Calculated properties

Task: estimate the DFT (r2SCAN) result for orthorhombic CaO2 (Cmcm).
Answer: average QTAIM atomic volume of Ca 12.0 Å^3 and average QTAIM atomic volume of O 15.0 Å^3

Task: estimate the r2SCAN+U result for rhombohedral Na2TlCeI6 (R3).
Answer: average QTAIM atomic volume of Na 10.6 Å^3, average QTAIM atomic volume of Tl 34.6 Å^3, average QTAIM atomic volume of Ce 22.8 Å^3 and average QTAIM atomic volume of I 57.0 Å^3